compound; symmetry; method; remark; K0 [GPa]
Al2Te2ClBr; Cm; rVV10; -; 16
CaPd2SiAs; I4mm; hybrid DFT (HSE06); -; 106
intermetallic Sr3CaBi6; C2; MACE-MPA-0 (machine-learned potential); -; 36
intermetallic Ta3Nb2Bi; Cmmm; SevenNet-l3i5 (machine-learned potential); doubtful: it relaxed to a cell whose proportions differ from the given one's by over 8%; 172
BaScMg; Imma; DFT (PBEsol); -; 25
cadmium mercury zinc telluride (CdHgZn2Te4); I-4; Stillinger-Weber (force field); -; 48
SnBr2I2; C2/c; rVV10; -; 11
Zn3In3As2PTe3; Cm; HISS; -; 59
yttrium scandium fluoride (YScF6); Fm-3m; DFT (PBEsol); -; 86
barium rhodium silicide (BaRh6Si4); P-6m2; PET-MAD-S 1.6 (machine-learned potential); -; 174
intermetallic La2Ag3Cu; Cm; DFT (PBEsol); -; 70
barium molybdenum copper nitride (Ba2MoCuN); P4/mmm; MACE-MPA-0 (machine-learned potential); -; 45
In3PAs2; I4/mmm; DFT (PBEsol); -; 75
barium copper aluminum silicide (BaCuAlSi2); I-4m2; DFT (PBEsol); -; 79
Sc4GeSe2S; P2/m; MACE-MPA-0 (machine-learned potential); -; 71
Sr2Ca2Pb2P2BiSb; Cm; DFT (PBEsol); -; 34
Sr3CaS2O2; P4/mmm; AM05; -; 63
potassium lithium thallium iodide (K2LiTlI4); P2/m; DFT (PBEsol); -; 15
Rh2AgSn; Fm-3m; DFT (PBEsol); -; 192
Sn4AsI3Br2; C2/m; DFT (PBEsol); -; 18
indium tungsten oxide (In2WO6); P-31m; DFT-LDA; -; 218
mercury zinc selenide (HgZn2Se3); C2; PET-OMat-S (machine-learned potential); -; 42
BaSrAu2Ga2Sn4; Amm2; DFT (PBEsol); -; 61
GeSi9; R3m; PET-OMat-S (machine-learned potential); -; 84